{"formula": "bare W(110)", "case": "reaction MoCl5 → MoCl4* + Cl*, 1.13 nm² cell, gas at 10 Pa", "xc": "transition-state theory on r2SCAN+rVV10", "remark": "this method missed its lab check on sticking probabilities; a lower, reacted state exists; the product can fall back, so it assumes a further step that takes 1 s", "log10 of the net rate per site in s⁻¹, ignoring competing reactions (150 °C)": 2.2, "log10 of the net rate per site in s⁻¹, ignoring competing reactions (250 °C)": 1.9, "log10 of the net rate per site in s⁻¹, ignoring competing reactions (350 °C)": 1.6, "log10 of the net rate per site in s⁻¹, ignoring competing reactions (450 °C)": 1.4}
{"formula": "polar orthorhombic (Pca21) ZrO2 with Zn on 3.12% of the cation sites and compensating vacancies on 1.56% of the O sites", "case": "(001) film at 0% biaxial strain, one quasi-random Zr31ZnO63 cell, single domain, axis 1 the long one and 3 along the polarization as counted from fluorite", "xc": "r2SCAN+rVV10", "remark": "not checked against measurements", "piezoelectric constant d33,f of a clamped film (along its normal) [pm/V]": -4.10}
{"formula": "electron-induced heterolytic cleavage SbCl3(NH3) → SbCl2(NH3)⁺ + Cl⁻ in the gas phase", "xc": "PBE0-D3(BJ)//ωB97X-D3(BJ)", "remark": "not checked against measurements", "thermochemical threshold energy at 0 K [eV]": 6.43}
{"formula": "loss of one O atom from adsorbed MoO2Br2 to the Mo(110) surface, leaving MoOBr2* and O*, at a bromine precoverage of 3.6 atoms per nm²", "case": "supercell area of 1.12 nm²", "xc": "RPBE//rev-vdW-DF2", "remark": "the layer rearranges into a higher form than its reference, and a lower one may exist; it may split as it lands", "activation barrier from the adsorbed reactant [eV]": 0.61}
{"formula": "non-crystalline In–Ga–Zn oxide with [In]:[Ga]:[Zn] = 2:1:2", "case": "O atom (bonded to 1 In, 1 Ga and 1 Zn; 3.07 Å from the defect) at an O vacancy (charge 0; the missing O was bonded to 2 In and 2 Zn; nearest metals Zn at 1.6 Å, Zn at 1.7 Å, In at 1.9 Å, In at 2.6 Å and Ga at 3.4 Å)", "xc": "DFT (r2SCAN)", "remark": "not checked against measurements; a learned potential made the glass; with the core hole its sign may differ", "initial-state O 1s binding-energy shift (relative to its element's mean in the defect-free film) [eV]": -0.46, "initial-state O 1s binding-energy shift (relative to the same atom without the defect) [eV]": -0.03}
{"formula": "gas-phase reaction HfCpCl3 + Si(NH2)4 → Hf(NH2)CpCl2 + SiCl(NH2)3", "case": "second reactant: a molecular model of an amino group; surface modeled: silicon nitride", "xc": "transition-state theory with Eckart tunneling on ωB97M-V//ωB97X-D3(BJ)", "remark": "not checked against measurements; the pair has a much lower bound form, so the molecule may stay on the site instead; another of the model's groups binds in the highest saddle, which may lie too low; overstated, as the saddle lies below the reactants", "log10 of the reaction probability per collision (100 °C, high-pressure limit)": -5.2, "log10 of the reaction probability per collision (200 °C, high-pressure limit)": -5.2, "log10 of the reaction probability per collision (300 °C, high-pressure limit)": -5.7, "log10 of the reaction probability per collision (400 °C, high-pressure limit)": -6.0}
{"formula": "α-quartz SiO2(0001) with a geminal silanol density of 9.7 × 10^14 OH/cm²", "case": "etch step (*O)2SiF(OH) + HF(g) + NH3(g) → (*O)SiF2(OH) + *OH + NH3(g) (HF breaking the Si-O back bond, with NH3 as the proton's relay), 1.44 nm² supercell", "xc": "r2SCAN+rVV10", "length of the new Si-F bond in the product [Å]": 1.59, "length of the new O-H bond in the product [Å]": 0.97}
{"formula": "Co(CH2CHCH2)* → Co(CH2CHCH)* + H* on Si-precovered Co/Si-terminated CoSi(100) (15.4 Si/nm²)", "case": "supercell area of 1.17 nm²", "xc": "harmonic transition-state theory on rev-vdW-DF2", "remark": "this method missed its lab check on clean surfaces' barriers; the surface itself rearranges; the layer rearranges into a higher form than its reference, and a lower one may exist; the barrier may be too low, as DFT didn't follow the whole path", "log10 of the forward rate constant in s⁻¹ (200 °C)": 1.5, "log10 of the forward rate constant in s⁻¹ (300 °C)": 3.5, "log10 of the forward rate constant in s⁻¹ (400 °C)": 4.9, "log10 of the backward rate constant in s⁻¹ (300 °C, per site at unit coverages)": 3.1}
{"formula": "EI fragmentation InI + e⁻ → I⁺ + In + 2e⁻ in the gas phase", "xc": "ωB97M-V//ωB97X-D3(BJ)", "remark": "not checked against measurements", "thermochemical threshold energy at 0 K [eV]": 13.44}
{"formula": "beta-Ga2O3", "sg": "No. 12", "case": "Tc atom occupying a Ga lattice site, at the Ga site with 6 O neighbors (average distance 2.00 Å), spin moment 1 μB in the +3 charge state and 2 μB in the +2 charge state, with the +3 charge state in a metastable structure", "xc": "HISS", "remark": "such values missed their lab check", "vertical emission energy if radiative (electron capture at charge +3) [eV]": 3.84}
{"formula": "isolated Na⁰–Al⁰ atom pair", "case": "lowest state found, impact parameter b = 0, vs. Ecm", "xc": "scalar-relativistic ωB97M-V", "remark": "not checked against measurements", "distance of closest approach (at 1000 eV) [Å]": 0.3447, "distance of closest approach (at 3000 eV) [Å]": 0.2108}
{"formula": "HF adsorbed on GaN(0001), with OH on three in four of the top Ga atoms and H2O on the rest", "case": "coverage 0.95 per nm², intact", "xc": "HSE06-D3//r2SCAN+rVV10", "remark": "not checked against measurements; the slab has an unscreened polarization field; the surface is metastable, as it has a lower form", "adsorption energy (negative if bound) [eV]": -0.90}